MgB2C2 (space group Cmce, orthorhombic) | HSE06 | calculated Eg^dir: 2.02 eV